{"formula": "vertical PtTe2/PdSe2 heterostructure of monolayers", "xc": "r2SCAN+rVV10", "interfacial dipole shift [eV]": -0.119}
{"formula": "C", "sg": "Fd-3m", "case": "As on C's site next to P on C's site", "xc": "r2SCAN meta-GGA", "(+2/+1) defect level above the top of the valence band [eV]": 2.44}
{"formula": "Hf3IrPd2Al3", "sg": "P-62m, no. 189", "xc": "r2SCAN meta-GGA", "modulus of the iridium nuclear quadrupole coupling e²Qq/h [MHz]": 242, "highest Ir NQR frequency [MHz]": 121}
{"formula": "CsNa4Hg3F12", "sg": "Im-3, no. 204", "xc": "r2SCAN meta-GGA", "main component V_zz of the EFG tensor at Hg [×10²¹ V/m²]": 44.3}
{"formula": "pyrochlore Nd2Ir2O7", "xc": "r2SCAN meta-GGA", "shear modulus μ [GPa]": 83.1, "elastic modulus [GPa]": 220, "A_U": 0.05}
{"formula": "La6RhIr2Au", "sg": "R3, no. 146", "case": "197Au Mössbauer spectrum", "xc": "r2SCAN meta-GGA", "Mössbauer quadrupole splitting of gold [mm/s]": -0.27, "main component V_zz of the EFG tensor at Au [×10²¹ V/m²]": -2.58, "η_Q(Au)": 0.00}
{"formula": "YScAu", "sg": "Pnma, no. 62", "case": "197Au Mössbauer spectrum", "xc": "r2SCAN meta-GGA", "Mössbauer quadrupole splitting of gold [mm/s]": 2.96, "main component V_zz of the EFG tensor at Au [×10²¹ V/m²]": 26.3, "η_Q(Au)": 0.62}
{"formula": "Ti5Au2Si2", "sg": "Cmce, no. 64", "xc": "r2SCAN meta-GGA", "main component V_zz of the EFG tensor at Au [×10²¹ V/m²]": -20.2, "η_Q(Au)": 0.90, "modulus of the gold nuclear quadrupole coupling e²Qq/h [MHz]": 268, "highest Au NQR frequency [MHz]": 151, "main component V_zz of the EFG tensor at Si [×10²¹ V/m²]": 1.62, "η_Q(Si)": 0.19}
{"formula": "BiScO3(010) (Cc)/InGaAs2(112) (P-4m2) [zincblende (110)]", "xc": "r2SCAN+rVV10", "ideal work of separation (W_sep) [J/m²]": 0.81, "interface dipole (ID) [eV]": -0.83}
{"formula": "Rh6IrCu", "sg": "P4/mmm, no. 123", "case": "193Ir Mössbauer spectrum", "xc": "r2SCAN meta-GGA", "Mössbauer quadrupole splitting of iridium [mm/s]": -0.19, "main component V_zz of the EFG tensor at Ir [×10²¹ V/m²]": -1.26, "η_Q(Ir)": 0.00}
{"formula": "YAsOSe2", "sg": "P4/nmm, no. 129", "case": "holes in the valence band", "xc": "r2SCAN with spin–orbit coupling", "remark": "The undoped crystal's own electrons and holes change the coefficient by 10 μV/K or more up to 10¹⁸ per cm³ at 300 K, up to 10¹⁹ at 600 K and up to 10²⁰ at 900 K, and the second set's often at heavier doping and lower temperature too. Those values, of which some even have their sign reversed, hang on the gap, and on giving electrons and holes the same relaxation time. r2SCAN usually makes a gap too narrow", "Seebeck coefficient at 600 K and a carrier concentration of 1e+18 cm⁻³ [μV K⁻¹]": -1}
{"formula": "Sc3Co", "sg": "Cmcm, no. 63", "xc": "r2SCAN with spin–orbit coupling", "μ_orb of Co (spins ∥ b) [μ_B]": 0.038}
{"formula": "Ba2Sr2Bi2S", "sg": "I4/mmm, no. 139", "case": "conduction-band electrons", "xc": "HSE06 with spin–orbit coupling", "Seebeck coefficient at 900 K and a carrier concentration of 1e+18 cm⁻³ [μV K⁻¹]": -218, "Seebeck coefficient at 900 K and a carrier concentration of 1e+19 cm⁻³ [μV K⁻¹]": -308, "Seebeck coefficient at 900 K and a carrier concentration of 1e+20 cm⁻³ [μV K⁻¹]": -155}
{"formula": "Ba2HfIrO6", "sg": "Fm-3m, no. 225", "xc": "r2SCAN meta-GGA", "absolute value of the spin moment μ_S at the Ir site (SOC included) [μ_B]": 0.07, "total spin magnetic moment with spin-orbit coupling [μB per formula unit]": 0.15}
{"formula": "Nb3Rh2Ir3", "sg": "Pmmm, no. 47", "xc": "r2SCAN meta-GGA", "main component V_zz of the EFG tensor at Rh [×10²¹ V/m²]": 0.69}
{"formula": "HoNi2Ge2", "sg": "I4/mmm, no. 139", "xc": "r2SCAN meta-GGA", "wavelength of the dip in R(λ) [nm]": 570, "reflectance R(λ_dip) [%]": 36}